Calculated properties

We ran r²SCAN+D3(BJ) on CsRb3TeHI (Imm2) (remark: doubtful: it includes the strain energy of another functional's geometry) and found that its energy of mixing from Cs4TeHI and Rb4TeHI in the I4mm structure is 21.26 meV/atom.